Compound & Space group & Method & Remark & ΔH$_{f}$ [eV per atom] \\
\hline
Na$_{2}$AuCoO$_{4}$ & Cm, No. 8 & r2SCAN+rVV10 & - & -1.17 \\
Ag$_{4}$Sn$_{2}$Se$_{3}$STe$_{2}$ & P1, No. 1 & optPBE-vdW & - & -0.18 \\
ordered In$_{0.4}$Al$_{0.6}$N & R$\bar{3}$m, No. 166 & DFT (PBEsol) & - & -0.61 \\
MnCoSe$_{2}$ & P$\bar{4}$m2, No. 115 & SCAN+rVV10 & doubtful & -0.34 \\
BaAg2GaSn & Imm2 & r2SCAN+SOC & - & -0.38 \\
BaAuSi$_{3}$ & I4mm, No. 107 & WC & - & -0.44 \\
W$_{4}$Si$_{3}$C & Fmm2, No. 42 & RPA@r2SCAN & - & 0.21 \\
BaSnZr$_{2}$O$_{6}$ & Imm2, No. 44 & DFT (PBEsol) & - & -2.94 \\